DFT results

DFT-PBEsol gives Sn2GeSiO8 (C2, monoclinic) (remark: doubtful) a hole eff. mass (directional harmonic avg.) of 6.103 mₑ. MACE-MPA-0 (machine-learned potential) predicts that Ba2NbSnO6 (P4/mmm, tetragonal) has a bulk modulus B of 108 GPa.